First-principles data

bare monoclinic HfO2(001), surface Hf atom (bonded to 4 O and 2 H; 0.8 Å below the adsorbate-free surface's top heavy atom) beside reacted Si2H6 (split into H5Si2 (on Hf and O) and H (on Hf)), coverage 0.95 per nm²
functional: PBEsol ΔSCF on r2SCAN+rVV10 geometries
remark: its lab check passed, but had no case like this; the surface is metastable, as it has a lower form; its calibration, in a metal, may not carry over; other products may be lower; less sure for a transition metal in a compound
EB(Hf 4f7/2) (adsorbate-free surface E_vac = 0, calibrated to one experimental line): 21.60 eV

amorphous SiO2 with a surface OH density of 4.1 nm⁻², Hf atom (bonded to 4 O, and to O of the surface) of intact adsorbed Hf(OEt)4, at a coverage of 0.34/nm²
functional: PBEsol ΔSCF on r2SCAN+rVV10 geometries
remark: its lab check passed, but had no case like this; one small patch, and a learned potential made the glass; the surface is metastable, as it has a lower form; its calibration, in a metal, may not carry over; at best metastable, as a reacted form is lower; less sure for a transition metal in a compound
EB(Hf 4f7/2) (adsorbate-free surface E_vac = 0, calibrated to one experimental line): 21.37 eV